Calculated properties

Ni₆PdPt [P6̄m2, #187] (spins alternating (0001) planes) was studied in PBEsol, where its spin polarisation in the vicinity of the Fermi level equals -2.85 %, its largest atomic spin magnetic moment equals 0.239 μ_B and its energy with respect to the ferromagnetically initialized state equals 51.92 meV per Ni atom.